Formula, Space group, Theory, Computed band gap [eV]
Hf3MoC3N, "Amm2, No. 38", LDA, 0.0
MoGa, "R-3m, No. 166", GGA-PBEsol, 0.0